Q: What does r²SCAN give for LaNi2Zn10 (Fmmm)?
A: The E_f is -0.2 eV per atom.